DFT results

Task: estimate the rev-vdW-DF2//r²SCAN+rVV10 result for the etch step *OH + *OH → *O + H2O(g) (H2O forming from OH and a neighbouring OH; once the site has reacted with 2 HBr) on bare RuO2(110) (1.18 nm² cell) (remark: not checked against measurements; its electronic state is in doubt; r2SCAN+rVV10's magnetism here may be an artefact; the initial surface may have a lower form).
Answer: reaction energy (to the separated products) 2.73 eV and reaction energy (to the adsorbed products, before desorption) 0.91 eV

Task: estimate the optB88-vdW//rev-vdW-DF2 result for CH3CH2OH* → CH3CHOH* + H* on Rh(111) already carrying 3.0 × 10¹⁴ PF3/cm² (1.01 nm² surface supercell) (remark: not checked against measurements).
Answer: reaction energy (each species adsorbed separately) -0.08 eV